Simulation summary

compound	symmetry	system	method	remark	result
amorphous HfO2 with 6.7 OH per nm²	-	loss peak (mostly the O-H stretch of hydrogen-bonded OH bonded to Hf) in the infrared difference spectrum (after less before, reacting groups only, field normal to the surface, 20 cm-1 line width) of the step O-H* + HfCl4 → O-HfCl3* + HCl, 1.2 nm² cell	r2SCAN+rVV10	such values missed their lab check in r2SCAN+rVV10; one small patch, and a learned potential made the glass; the product may have lower forms	harmonic wavenumber 3646 cm-1
clean (0001) surface of ruthenium	-	band of the antisymmetric deformation of CH3 bonded to N (the lower in wavenumber of 2 such; 2 modes per cell) at the reacting site before the step NMe2* → NMe* + CH3* (earlier: NMe2 is adsorbed alone), 1.0 nm² surface cell	GGA-PBEsol	such values missed their lab check in r2SCAN+rVV10	harmonic wavenumber (intensity-weighted mean) 1281 cm-1
amorphous Al2O3 with 7.2 OH per nm²	-	band of the O-H stretch of OH bonded to two Al (the lower in wavenumber of 2 such; one mode per cell), 1.1 nm² cell	GGA-PBEsol	such values missed their lab check in r2SCAN+rVV10; one small patch, and a learned potential made the glass	harmonic wavenumber 3575 cm-1
hydroxylated (101) face of α-cristobalite SiO2 with 4.9 OH nm⁻² present as single silanols	-	band of the C-C stretch of CH2 bonded to two C (mixed with the skeletal bend at CH2 bonded to two C; C-C stretch of CH2 bonded to C and N; one mode per cell) at the reacting site after the step O-H* + SiMe3(NC4H8) → O-SiMe2(NC4H8)* + CH4, 1.6 nm² surface cell	rev-vdW-DF2	such values missed their lab check in r2SCAN+rVV10; the product may have lower forms	harmonic wavenumber 886 cm-1
bare (0001) facet of β-phase Si3N4	-	band of the rock of CH3 bonded to Si (the 2nd highest in wavenumber of 3 such; 3 modes per cell) at the reacting site after the step SiMe3(NMe2) → SiMe3* + NMe2*, 1.5 nm² surface cell	r2SCAN+rVV10	such values missed their lab check in r2SCAN+rVV10; the product may have lower forms	harmonic wavenumber (intensity-weighted mean) 826 cm-1
zinc-blende Si0.5Ge0.5	F-43m	B atom occupying a Si lattice site adjacent to an O interstitial, an ordered alloy, charge -1, C1 but nearly Cs symmetry, local vibrational mode: the highest of 6, mainly a stretch of Si-O	r2SCAN meta-GGA	the structure may be metastable in r2SCAN	harmonic wavenumber 1032 cm-1; harmonic wavenumber (64-site cell, one k-point) 1032 cm-1; harmonic wavenumber (¹⁸O in place of ¹⁶O at the defect's O) 987 cm-1; harmonic wavenumber (³⁰Si in place of ²⁸Si at a Si 1.60 Å from the defect's O) 1025 cm-1
amorphous InGaZnO4 with 6.9 OH per nm²	-	band of the Si-O stretch of O bonded to Ga and Si (mixed with the Ga-O stretch of O bonded to Ga and Si; one mode per cell) at the reacting site after the step O-H* + SiMe3(NMe2) → O-SiMe3* + HNMe2, 1.2 nm² cell	GGA-PBEsol	such values missed their lab check in r2SCAN+rVV10; one small patch, and a learned potential made the glass; the product may have lower forms	harmonic wavenumber 979 cm-1
zinc-blende ZnS(110), with one H2S for each top Zn, a third of them split into SH and H	-	band of the wag of SH2 bonded to Zn (the 3rd highest in wavenumber of 3 such; one mode per cell) at the reacting site after the step S-H* + MoO2Cl2 → S-MoO2Cl* + HCl, 1.2 nm² cell	rev-vdW-DF2	the product may have lower forms	harmonic wavenumber 499 cm-1
zinc-blende indium phosphide	F-43m	Be atom occupying an In lattice site adjacent to a Sn atom occupying an In lattice site, charge 0, Cs symmetry, local vibrational mode: the highest of 6	r2SCAN meta-GGA	-	harmonic wavenumber 461 cm-1; harmonic wavenumber (64-site cell, one k-point) 475 cm-1
zinc-blende gallium arsenide	-	N atom occupying an As lattice site adjacent to an O atom occupying an As lattice site, charge +1, Cs symmetry, local vibrational mode: the 3rd highest of 6, shared by the defect's N and O	PBEsol at r2SCAN's lattice	-	harmonic wavenumber (64-site cell, one k-point) 406 cm-1
ordered Hf0.5Zr0.5O2	Pc	Al atom occupying a Hf lattice site adjacent to a C atom occupying an O lattice site, polar orthorhombic phase, Hf and Zr in alternate (001) planes, charge 0, at a 3-fold site of O, C1 symmetry, local vibrational mode: the highest of 2, shared by the defect's C and Al	r2SCAN meta-GGA	its lab check passed, but had no case like this	harmonic wavenumber 860 cm-1; harmonic wavenumber (¹³C in place of ¹²C at the defect's C) 842 cm-1
Si(100)-(2×1) with the dangling bond of each dimer atom saturated by H	-	band of the C-O stretch of O bonded to C and Ir (mixed with the C-C stretch of CH bonded to two C; the higher in wavenumber of 2 such; 2 modes per cell) at the reacting site after the step Si-H* + Ir(acac)3 → Si-Ir(acac)2* + Hacac, 1.2 nm² surface cell	r2SCAN+rVV10	the product may have lower forms	harmonic wavenumber (intensity-weighted mean) 1566 cm-1; harmonic wavenumber with D in place of H 1548 cm-1